Calculated properties

amorphous indium-gallium oxide (1:5 In:Ga), Ga atom (with a share of the trapped electrons; neighbours O at 1.89, 1.94 and 1.96 Å; nearest metal Ga at 2.55 Å; 1.41 Å from the defect) at an O vacancy (charge 0; the missing O was bonded to 3 Ga; nearest metals Ga at 1.4 Å, Ga at 1.7 Å, Ga at 2.8 Å, Ga at 3.1 Å and Ga at 3.3 Å) by HSE06 on r²SCAN geometries (remark: such values missed their lab check; a learned potential made the glass; includes a lasting rearrangement of the glass; the sign means little, as η is near 1) → ⁷¹Ga quadrupolar coupling constant C_Q 20.2 MHz, asymmetry η_Q of the quadrupole coupling tensor 0.94